| Crystal | Symmetry | Theory | Result |
|---|---|---|---|
| C6H20CuMnO16 | No. 2 | r2SCAN+U+rVV10 | effective density of states at the valence band edge at 300 K 8.5e+20 cm^-3; VB1–VB2 splitting in the spin channel of the VBM 0.01 eV; energy distance to the opposite-spin VBM 0.38 eV |
| CuFeI4 | I-4 | r2SCAN+U+rVV10 | distance to the convex hull 56 meV atom⁻¹; mass per unit volume 4.96 g/cm³; SOC-corrected formation energy -0.234 eV/atom |